DFT results

The reaction O-[C3H9Si]* + TaCl5 → O-TaCl4* + [C3H9Si]Cl at a full inhibitor layer of (dimethylamino)trimethylsilane (bound by SiMe3(NMe2) + H* → SiC3H9* + C2H7N; 2.8 per nm²), less one molecule per cell, on amorphous SiO2 surface bearing 4.1 OH groups per nm² (1.45 nm² supercell, gas pressure 10 Pa) was studied in transition-state theory on HSE06-D3(BJ)//r²SCAN+rVV10 (remark: not checked against measurements; one patch of a glass that a learned potential made; the slab has a lower form; with estimated vibrations), where its log10 of the net rate per site in s⁻¹ at 250 °C, ignoring competing reactions equals -9.3, its log10 of the net rate per site in s⁻¹ at 400 °C, ignoring competing reactions equals -7.3 and its log10 of the net rate per site in s⁻¹ at 550 °C, ignoring competing reactions equals -6.1.
The reaction O-[C4H12NSi]* + HfCpCl3 → O-Hf(C5H5)Cl2* + [C4H12NSi]Cl (HfCpCl3 = trichloro(cyclopentadienyl)hafnium) at a full inhibitor layer of bis(dimethylamino)dimethylsilane (bound by SiMe2(NMe2)2 + H* → SiC4H12N* + C2H7N; 1.7 per nm²) on amorphous HfO2 surface bearing 6.7 OH groups per nm² (1.19 nm² supercell, gas pressure 10 Pa) was studied in transition-state theory on ωB97M-V//r²SCAN+rVV10 (remark: not checked against measurements; an unconfirmed saddle; one patch of a glass that a learned potential made; with estimated vibrations), where its log10 of the net rate per site in s⁻¹ at 150 °C, ignoring competing reactions equals -17.5, its log10 of the net rate per site in s⁻¹ at 250 °C, ignoring competing reactions equals -14.6 and its log10 of the net rate per site in s⁻¹ at 350 °C, ignoring competing reactions equals -12.5.
The reaction RuCpEt(CO)2 → Ru(C5H5)Et(CO)* + CO* (RuCpEt(CO)2 = dicarbonyl(cyclopentadienyl)(ethyl)ruthenium) on clean C54-TiSi2(001) surface (1.57 nm² supercell, gas pressure 10 Pa) was studied in transition-state theory on optB88-vdW//r²SCAN+rVV10 (remark: r2SCAN+rVV10 missed its lab check on sticking probabilities; a higher saddle may lie on the way; includes a rearrangement of the surface; other bonds change too; the adsorbed molecule has a nearly broken bond; the product can fall back, so it assumes a further step that takes 1 s; the slab has a lower form), where its log10 of the net rate per site in s⁻¹ at 150 °C, ignoring competing reactions equals 0.2, its log10 of the net rate per site in s⁻¹ at 250 °C, ignoring competing reactions equals 0.1, its log10 of the net rate per site in s⁻¹ at 350 °C, ignoring competing reactions equals 0.1 and its log10 of the net rate per site in s⁻¹ at 450 °C, ignoring competing reactions equals -1.0.
The reaction MoO2Cl2 → MoOCl2* + O* at a full inhibitor layer of pyrrole (bound by pyrrole → C4H4N* + ½ H2; 4.6 per nm²) on bare Mo(110) surface (1.54 nm² supercell, gas pressure 10 Pa) was studied in transition-state theory on optB88-vdW//r²SCAN+rVV10 (remark: not checked against measurements; from a constrained structure, not a true saddle; includes a rearrangement of the surface; the adsorbed precursor is ionized, so this holds only at about one per cell; the inhibitors move aside, over an unknown barrier; the product can fall back, so it assumes a further step that takes 1 s; the top may be a constrained point on the way into the layer; with estimated vibrations), where its log10 of the net rate per site in s⁻¹ at 250 °C, ignoring competing reactions equals 1.4, its log10 of the net rate per site in s⁻¹ at 400 °C, ignoring competing reactions equals -2.0 and its log10 of the net rate per site in s⁻¹ at 550 °C, ignoring competing reactions equals -4.2.
Within transition-state theory on rev-vdW-DF2//r²SCAN+rVV10, the reaction [C4H7O]* + RuCp2 → C5H5* + [C4H7O]Ru(C5H5)* (RuCp2 = bis(cyclopentadienyl)ruthenium) at a full inhibitor layer of butanal (bound by butanal → C4H7O* + ½ H2; 5.6 per nm²), less one molecule per cell, on clean TiN(100) (1.78 nm² supercell, gas pressure 10 Pa) (remark: not checked against measurements; from a constrained structure, not a true saddle; the constraint may raise the top; the product can fall back, so it assumes a further step that takes 1 s; with estimated vibrations) is found to have a log10 of the net rate per site in s⁻¹ at 150 °C, ignoring competing reactions of -37.2, a log10 of the net rate per site in s⁻¹ at 250 °C, ignoring competing reactions of -30.1 and a log10 of the net rate per site in s⁻¹ at 350 °C, ignoring competing reactions of -26.4.
The reaction HfCp2Me2 → C12H15Hf* + H* (by C-H scission; HfCp2Me2 = bis(cyclopentadienyl)dimethylhafnium) at a full inhibitor layer of pyridine (bound by pyridine → pyridine*; 2.5 per nm²), less one molecule per cell, on bare Ru(0001) (1.57 nm² cell, gas at 10 Pa) was studied in transition-state theory on r²SCAN+rVV10 (remark: not checked against measurements; with estimated vibrations), where its log10 of the net rate per site in s⁻¹ at 150 °C, ignoring competing reactions equals 4.1, its log10 of the net rate per site in s⁻¹ at 250 °C, ignoring competing reactions equals 4.1 and its log10 of the net rate per site in s⁻¹ at 350 °C, ignoring competing reactions equals 4.1.
The reaction O-H* + Hf(OtBu)4 → O-Hf(OtBu)3* + tBuOH (Hf(OtBu)4 = tetrakis(tert-butoxo)hafnium) on β-Si3N4(0001) with 6.0 OH and 6.0 NH per nm² (1.50 nm² cell, gas at 10 Pa) was studied in transition-state theory on HSE06-D3(BJ)//r²SCAN+rVV10 (remark: r2SCAN+rVV10 missed its lab check on sticking probabilities; the slab has a lower form), where its log10 of the net rate per site in s⁻¹ at 150 °C, ignoring competing reactions equals 1.0, its log10 of the net rate per site in s⁻¹ at 250 °C, ignoring competing reactions equals -0.5, its log10 of the net rate per site in s⁻¹ at 350 °C, ignoring competing reactions equals -1.5 and its log10 of the net rate per site in s⁻¹ at 450 °C, ignoring competing reactions equals -2.2.
Within transition-state theory on r²SCAN+rVV10, the reaction aniline → NHPh* + H* (by N-H scission) on Cu2O(100) slab with 5.6 bridge-bonded OH per nm² (native Cu oxide model) (1.43 nm² supercell, gas pressure 10 Pa) (remark: this method missed its lab check on sticking probabilities; the product can fall back, so it assumes a further step that takes 1 s; with estimated vibrations) is found to have a log10 of the net rate per site in s⁻¹ at 150 °C, ignoring competing reactions of -2.8, a log10 of the net rate per site in s⁻¹ at 250 °C, ignoring competing reactions of -4.9, a log10 of the net rate per site in s⁻¹ at 350 °C, ignoring competing reactions of -6.4 and a log10 of the net rate per site in s⁻¹ at 450 °C, ignoring competing reactions of -7.4.
Within transition-state theory on optB88-vdW//r²SCAN+rVV10, the reaction MoCp2H2 → MoH(C5H5)2* + H* (MoCp2H2 = bis(cyclopentadienyl)dihydridomolybdenum) at a full inhibitor layer of (dimethylamino)trimethylsilane (bound by SiMe3(NMe2) → SiC5H14N* + ½ H2; 2.0 per nm²) on bare W(110) surface (1.48 nm² supercell, gas pressure 10 Pa) (remark: not checked against measurements; from a constrained structure, not a true saddle; the inhibitors move aside, over an unknown barrier; the top may be a constrained point on the way into the layer; with estimated vibrations) is found to have a log10 of the net rate per site in s⁻¹ at 150 °C, ignoring competing reactions of -5.2, a log10 of the net rate per site in s⁻¹ at 250 °C, ignoring competing reactions of -4.4 and a log10 of the net rate per site in s⁻¹ at 350 °C, ignoring competing reactions of -3.9.
The reaction O-H* + Mo(NtBu)2(NMe2)2 → O-Mo(NtBu)(NHtBu)(NMe2)2* (Mo(NtBu)2(NMe2)2 = bis(tert-butylimido)bis(dimethylamido)molybdenum) on a-WO3 with 4.1 OH/nm² (W native oxide model) (1.46 nm² supercell, gas pressure 10 Pa) was studied in transition-state theory on r²SCAN+rVV10 (remark: this method missed its lab check on sticking probabilities; no saddle was found; one patch of a glass that a learned potential made; the product can fall back, so it assumes a further step that takes 1 s; with estimated vibrations), where its log10 of the net rate per site in s⁻¹ at 150 °C, ignoring competing reactions equals 4.0, its log10 of the net rate per site in s⁻¹ at 250 °C, ignoring competing reactions equals 0.2, its log10 of the net rate per site in s⁻¹ at 350 °C, ignoring competing reactions equals -2.7 and its log10 of the net rate per site in s⁻¹ at 450 °C, ignoring competing reactions equals -4.7.
Within transition-state theory on r²SCAN+rVV10, the reaction [C6H5N]H* + HfCl4 → [C6H5N]HfCl3* + HCl at a full inhibitor layer of aniline (bound by aniline + OH* → C6H6N* + H2O; 3.9 per nm²) on amorphous Ta2O5 surface bearing 4.7 OH groups per nm² (1.27 nm² supercell, gas pressure 10 Pa) (remark: not checked against measurements; one patch of a glass that a learned potential made; the slab has a lower form; with estimated vibrations) is found to have a log10 of the net rate per site in s⁻¹ at 150 °C, ignoring competing reactions of -16.1, a log10 of the net rate per site in s⁻¹ at 250 °C, ignoring competing reactions of -13.1 and a log10 of the net rate per site in s⁻¹ at 350 °C, ignoring competing reactions of -11.1.
Within transition-state theory on rev-vdW-DF2//r²SCAN+rVV10, the reaction RuO4 → RuO3* + O* (with further changes of bonds, opening one of the surface's Si-Si bonds, with one of its O inserted into a bond of the surface) on H-terminated Si(100)-(2×1), one H per surface dimer atom (1.18 nm² supercell, gas pressure 10 Pa) (remark: this method missed its lab check on sticking probabilities; a higher saddle may lie on the way; a lower, reacted state exists; a spin crossing wasn't calculated; a structure isn't fully relaxed; an electron probably moves on adsorption; an unconfirmed saddle; other bonds change too; the path was followed in a higher electronic state; with estimated vibrations) is found to have a log10 of the net rate per site in s⁻¹ at 150 °C, ignoring competing reactions of 4.3, a log10 of the net rate per site in s⁻¹ at 250 °C, ignoring competing reactions of 4.3, a log10 of the net rate per site in s⁻¹ at 350 °C, ignoring competing reactions of 4.2 and a log10 of the net rate per site in s⁻¹ at 450 °C, ignoring competing reactions of 4.2.
The reaction Ge-H* + SiMe3(NMe2) → Ge-SiMe3* + HNMe2 (SiMe3(NMe2) = (dimethylamino)trimethylsilane) on Si0.5Ge0.5(100)-(2×1), with one H on each dimer atom (1.22 nm² cell, gas at 10 Pa) was studied in transition-state theory on rev-vdW-DF2//r²SCAN+rVV10 (remark: this method missed its lab check on sticking probabilities; one random arrangement of the alloy), where its log10 of the net rate per site in s⁻¹ at 150 °C, ignoring competing reactions equals -8.8, its log10 of the net rate per site in s⁻¹ at 250 °C, ignoring competing reactions equals -7.4, its log10 of the net rate per site in s⁻¹ at 350 °C, ignoring competing reactions equals -6.5 and its log10 of the net rate per site in s⁻¹ at 450 °C, ignoring competing reactions equals -5.8.
The reaction [C4H12NSi]* + Ru(EtCp)2 → EtCp* + [C4H12NSi]Ru(EtCp)* (Ru(EtCp)2 = bis(ethylcyclopentadienyl)ruthenium) at a full inhibitor layer of bis(dimethylamino)dimethylsilane (bound by SiMe2(NMe2)2 + H* → SiC4H12N* + C2H7N; 2.3 per nm²) on hydroxylated monoclinic ZrO2(-111), with 4.5 bridging OH per nm² (1.33 nm² cell, gas at 10 Pa) was studied in transition-state theory on r²SCAN+rVV10 (remark: not checked against measurements; from a constrained structure, not a true saddle; the final products' energy is unknown; the reference layer relaxed to a lower form; with estimated vibrations), where its log10 of the net rate per site in s⁻¹ at 150 °C, ignoring competing reactions equals -63.2, its log10 of the net rate per site in s⁻¹ at 250 °C, ignoring competing reactions equals -51.5 and its log10 of the net rate per site in s⁻¹ at 350 °C, ignoring competing reactions equals -43.5.
Within transition-state theory on r²SCAN+rVV10, the reaction HfCp(OMe)3 → Hf(C5H5)(OMe)2* + OMe* (HfCp(OMe)3 = (cyclopentadienyl)trimethoxohafnium) on amorphous Al2O3 surface bearing 7.2 OH groups per nm² (1.11 nm² supercell, gas pressure 10 Pa) (remark: this method missed its lab check on sticking probabilities; a lower path may exist; crowded by its periodic images; one patch of a glass that a learned potential made; the product can fall back, so it assumes a further step that takes 1 s; the slab has a lower form; with estimated vibrations) is found to have a log10 of the net rate per site in s⁻¹ at 150 °C, ignoring competing reactions of -3.1, a log10 of the net rate per site in s⁻¹ at 250 °C, ignoring competing reactions of -3.0, a log10 of the net rate per site in s⁻¹ at 350 °C, ignoring competing reactions of -5.4 and a log10 of the net rate per site in s⁻¹ at 450 °C, ignoring competing reactions of -7.2.
Within transition-state theory on HSE06-D3(BJ)//r²SCAN+rVV10, the reaction MoF6 → MoF5* + F* on amorphous TiO2 surface bearing 4.1 OH groups per nm² (1.46 nm² supercell, gas pressure 10 Pa) (remark: r2SCAN+rVV10 missed its lab check on sticking probabilities; a lower path may exist; one patch of a glass that a learned potential made; the product can fall back, so it assumes a further step that takes 1 s) is found to have a log10 of the net rate per site in s⁻¹ at 150 °C, ignoring competing reactions of 3.6, a log10 of the net rate per site in s⁻¹ at 250 °C, ignoring competing reactions of 0.7, a log10 of the net rate per site in s⁻¹ at 350 °C, ignoring competing reactions of -1.4 and a log10 of the net rate per site in s⁻¹ at 450 °C, ignoring competing reactions of -2.9.